Computed values

* ReO3-type uranium trioxide: r2SCAN meta-GGA magnetic moment 0.00 μB/atom
* tetragonal Ac2ThO4Br2 in I4/mmm: r²SCAN+rVV10 magnetic moment 0.00 μB/atom